Computed values

We ran DFT-PBEsol on LuInNb2O8 (Cm, monoclinic) and found that its average electron effective mass is 1.43 m₀.
When YNiGe (P6_3/mmc, hexagonal) (on the lattice of YNiSi) is calculated with DFT-r2SCAN, the density of states N(E) averaged over approximately E_F ± 0.2 eV is 0.808 states/eV per atom and the maximum local spin moment is 0.000 μ_B.
We ran rigid-ion Morse (force field) on zinc metasilicate (R3c, rhombohedral) (remark: without LO-TO splitting) and found that its highest Γ-point phonon frequency is 936 cm⁻¹.
We ran DFT-HSE06 on WMoSi2 (P-6m2) (remark: doubtful: it includes the strain energy of another functional's geometry) and found that its heat of formation is -0.2 eV atom⁻¹.
When Zn4OTe3 (P-43m, cubic) (-1.5% biaxial strain in the (001) plane) is calculated with r²SCAN+SOC, the volume is 23 A^3/atom.
When Ru2RhNiAl4 (Pmm2, orthorhombic) is calculated with DFT-r2SCAN, the electron-phonon resistivity at 300 K is 5 uOhm cm.
We ran DFT-PBEsol on In2Ga2PSb3 (Cm, monoclinic) (at 1.5 GPa) and found that its frequency of the lowest Γ-point optical mode (negative values denote imaginary frequencies) is 33.50 cm⁻¹.
We ran PET-OMAD-S (machine-learned potential) on SrPb4Se2S3 (Immm, orthorhombic) and found that its volume is 27 A^3/atom.